Task: estimate the r2SCAN+rVV10 result for monoclinic As2Se3 (arsenic triselenide) (C2/m, #12).
Answer: E_form -0.12 eV/atom
Experimentally, As2Se3 (phase not stated) has a formation enthalpy of -103 kJ/mol, or -0.2135 eV/atom (single crystal, 298.15 K, uncertainty 21 kJ/mol, direct synthesis calorimetry).

Q: What does DFT-r2SCAN give for tetragonal Mg2CoH5 (magnesium cobalt hydride) (P4/nmm, #129)?
A: The E_form is -0.30 eV/atom.
Experimentally, it has a formation enthalpy of -215 kJ/mol, or -0.279 eV/atom.

Q: What does r2SCAN+rVV10 give for monoclinic RbMnO4 (rubidium permanganate) (P2_1/c, #14)?
A: The E_form is -1.58 eV/atom.

Q: What does DFT-r2SCAN give for tetragonal SrRh2H7 (I4/mmm, #139)?
A: The E_form is -0.19 eV/atom.